Simulation summary

formula, symmetry, system, functional, r2SCAN-calculated critical temperature for superconductivity at a hole doping level of 0.1 per atom [K], r2SCAN-based critical temperature for superconductivity in anisotropic theory under p-type doping of 0.1 holes per atom [K], r2SCAN electron-phonon coupling constant λ at a doping of 0.1 holes per atom, "ω_log (r2SCAN, 0.1 holes/atom) [meV]"
BeSiP2, I-42d, "carriers: holes, per-atom: 0.1", r2SCAN, 3.1, 3.0, 0.47, 34.2